AM05 gives CSiO₄ in F4̄3m (remark: doubtful) a hole mass (harmonic mean over directions) of 1.401 m_e.

DFT-PBE gives BaMgTi2O6 in Pmm2 (remark: doubtful) a hole mass (harmonic mean over directions) of 1.600 m_e.